We ran r2SCAN+rVV10 on MoO2(NO3)2 (space group P21/c) and found that its calculated band-gap energy is 3.20 eV.
We ran HSE06 hybrid DFT on a configurationally random alloy of Lu₀.₆₅Bi₀.₃₅VO₄ (space group No. 88) and found that its calculated band-gap energy is 3.64 eV.
When tetragonal BaO2 (space group I4/mmm) is calculated with r2SCAN meta-GGA, the calculated band-gap energy is 2.69 eV.
We ran HSE06 hybrid DFT on a configurationally random alloy of Sr₂V₀.₆₂₅Sn₀.₃₇₅O₄ (space group No. 139) and found that its calculated band-gap energy is 2.69 eV.
When Gd₂Si₂O₇ (space group No. 14) is calculated with r2SCAN meta-GGA, the calculated band-gap energy is 4.52 eV.
When ordered ZnSe₀.₂₅S₀.₇₅ (space group No. 160) is calculated with r2SCAN meta-GGA, the calculated band-gap energy is 2.14 eV.
We ran HSE06 hybrid DFT on a configurationally random alloy of (Al₀.₉₃₇₅As₀.₀₆₂₅)₂O₃ (space group No. 167) (remark: The semilocal gap was 0.10 eV narrower at other k-points than at the end members' valleys, so the gap is too wide by about that) and found that its calculated band-gap energy is 5.06 eV.
When a configurationally random alloy of ZnSn₀.₃₇₅Si₀.₆₂₅P₂ (space group No. 122) is calculated with HSE06 hybrid DFT, the calculated band-gap energy is 1.97 eV.